Crystal; Space group; System; Method; Remark; top zone-centre optical mode [cm⁻¹]
Hg2Zn3S2Te3; R3m; -; PET-OMAD-S (machine-learned potential); without LO-TO splitting; 306
MoPt2-type VPt2; Immm; (001)-plane biaxial strain: +2%; PBEsol; without LO-TO splitting; 207
Ac4Se3STe2; Cm; +1% strain applied along the [010] axis; PBEsol; without LO-TO splitting; 226
La2ZrTaGe2; Immm; -; r2SCAN; without LO-TO splitting; 207